DFT results

Ni(111) with adsorbed TaCl₅ and no other surface species or termination layer, not dissociated, surface concentration 1.20E14 cm-2 by rev-vdW-DF2 => d_min(Ta_ads-Ni_surf) 2.38 Å